First-principles data

A surface O atom (bonded to In, and to B of the adsorbate; 0.1 Å above the adsorbate-free surface's top heavy atom) beside the adsorbed product of the step O-BCl2* + H2O → O-BCl(OH)* + HCl (earlier: BCl3 binds at O-H and loses Cl as HCl) on amorphous InGaZnO4 with 6.9 OH groups/nm² (areal coverage of 0.86 per square nanometer) was studied in r2SCAN+rVV10 (remark: one small patch, and a learned potential made the glass; the surface is metastable, as it has a lower form; the product may have lower forms), where its bond distance R(O–In) equals 2.08 Å and its interatomic distance of the O-B bond (substrate to adsorbate) equals 1.33 Å.